First-principles data

Ru(0001)-(2×2)-O (hcp hollow, 1/4 ML), band of the bend of CH bonded to two C and Ru (mixed with the C-C stretch of CH bonded to two C and Ru; the highest in wavenumber of 5 such; 3 modes per cell) at the reacting site after the step RuCp2 → C10H9Ru* + H* (RuCp2 dissociates at a C-H bond of a ring), lateral cell size 1.0 nm² | r²SCAN+rVV10 (remark: not checked against measurements; the product may have lower forms) | surface-normal component of the infrared intensity per cell 1.1 km/mol